Computed values

α-cristobalite SiO2(101) with 4.9 single silanols per nm², band of the symmetric C-H stretch of CH3 bonded to C (mixed with the symmetric C-H stretch of CH2 bonded to C and N; 2 modes per cell) at the reacting site after the step O-SiMe3* + SiH2(NEt2)2 → O-SiH2(NEt2)* + SiMe3(NEt2) (earlier: SiMe3(NMe2) binds at O-H and loses NMe2 as HNMe2), 1.6 nm² cell | rev-vdW-DF2 (remark: not checked against measurements; the product may have lower forms) | per-cell infrared absorption intensity for light polarized normal to the surface 8.7 km/mol